Computed values

formula  space group  method  V/N [Å³ per atom]
tetragonal CdAgAsS3  P4322  r²SCAN  21.1
monoclinic Be2Ge2SbAs3  C2  r²SCAN  21.1